compound & symmetry & theory & energy difference ΔE with respect to the wurtzite phase [meV atom⁻¹] \\
\hline
rock-salt GaN & Fm-3m & GFN1-xTB (tight binding) & 382.6 \\